DFT results

At the HSE06 ΔSCF on r²SCAN+rVV10 geometries level, a surface Al atom (bonded to 5 O, and to N of the adsorbate; 0.2 Å below the adsorbate-free surface's top heavy atom) beside intact adsorbed aniline on clean α-Al2O3(1-102) surface (coverage 0.82 per nm²) (remark: its calibration, in a metal, may not carry over) shows a core-level Al 2p3/2 binding energy (from the vacuum level of the adsorbate-free surface, calibrated to one measured line) of 79.06 eV.
At the PBEsol ΔSCF on r²SCAN+rVV10 geometries level, a surface Al atom (bonded to 6 Al, and to N of the adsorbate; 0.6 Å above the adsorbate-free surface's top heavy atom; one of 2 alike) beside intact adsorbed Zr(NMe2)4 on clean Al(111) surface (coverage 0.91 per nm²) (remark: its lab check passed, but had no case like this) shows a core-level Al 2p3/2 binding energy (from the Fermi level, calibrated to one measured line) of 72.94 eV and a core-level Al 2p3/2 binding-energy shift (relative to the substrate's own line) of 0.30 eV.